Computed values

Within PET-OMat-S (machine-learned potential), Mg2Hg5STe6 (R3m, no. 160) is found to have an elastic tensor component C44 of 11.91 GPa, a Voigt-Reuss-Hill Poisson ratio ν_VRH of 0.327, a vL (polycrystal) of 2.849 km/s, a polycrystalline shear wave velocity of 1.446 km/s and a Debye temperature ΘD from the average sound velocity of 147.9 K.
Within PET-MAD-S 1.6 (machine-learned potential), MoNb2Si2 (P4/mbm, no. 127) is found to have an elastic tensor component C44 of 111.5 GPa, a Voigt-Reuss-Hill Poisson ratio ν_VRH of 0.265, a vL (polycrystal) of 6.620 km/s, a polycrystalline shear wave velocity of 3.742 km/s and a Debye temperature ΘD from the average sound velocity of 498.8 K.
SrLaPd2Sb2 (P-3m1, no. 164) was studied in PET-OMat-S (machine-learned potential), where its elastic tensor component C44 equals 22.61 GPa, its Voigt-Reuss-Hill Poisson ratio ν_VRH equals 0.343, its vL (polycrystal) equals 3.649 km/s, its polycrystalline shear wave velocity equals 1.784 km/s and its Debye temperature ΘD from the average sound velocity equals 199.4 K.
Zr2TiCu (P4/mmm) was studied in PET-OMat-S (machine-learned potential), where its elastic tensor component C44 equals 64.72 GPa, its Voigt-Reuss-Hill Poisson ratio ν_VRH equals 0.311, its vL (polycrystal) equals 4.976 km/s, its polycrystalline shear wave velocity equals 2.608 km/s and its Debye temperature ΘD from the average sound velocity equals 326.6 K.
Within SevenNet-l3i5 (machine-learned potential), BaZnGa (P-6m2, no. 187) is found to have an elastic tensor component C44 of 13.27 GPa, a Voigt-Reuss-Hill Poisson ratio ν_VRH of 0.334, a vL (polycrystal) of 3.091 km/s, a polycrystalline shear wave velocity of 1.544 km/s and a Debye temperature ΘD from the average sound velocity of 166.8 K.
Pt3S4Se2 (P3m1, no. 156) was studied in rVV10, where its elastic tensor component C44 equals 26.97 GPa and its Voigt-Reuss-Hill Poisson ratio ν_VRH equals 0.237.
Within MACE-MPA-0 (machine-learned potential), TaPd2Zn (P4/mmm, no. 123) is found to have an elastic tensor component C44 of 93.53 GPa, a Voigt-Reuss-Hill Poisson ratio ν_VRH of 0.324, a vL (polycrystal) of 4.536 km/s, a polycrystalline shear wave velocity of 2.313 km/s and a Debye temperature ΘD from the average sound velocity of 309.5 K.
Within PET-OMat-S (machine-learned potential), CuFeSb (P4/nmm, no. 129) is found to have an elastic tensor component C44 of 47.38 GPa, a Voigt-Reuss-Hill Poisson ratio ν_VRH of 0.298, a vL (polycrystal) of 4.233 km/s, a polycrystalline shear wave velocity of 2.271 km/s and a Debye temperature ΘD from the average sound velocity of 299.7 K.